the Si vacancy on Si-terminated C11b MoSi2(112), top atoms shifted to the lowest form found in the cut's own cell / RPBE + transition-state theory with r²SCAN vibrations (remark: the same calculation in r2SCAN missed its lab check on pure metals' adatoms; may depend on the cell's size; this form of the face wouldn't be stable in equilibrium; may not be converged with the cell's size) / log10 [δ_sD_s (cm³/s)] across [11-1], 100 °C, stoichiometric compound: -23.3 / log10 [δ_sD_s (cm³/s)] across [11-1], 300 °C, stoichiometric compound: -18.7 / log10 [δ_sD_s (cm³/s)] across [11-1], 400 °C, stoichiometric compound: -17.4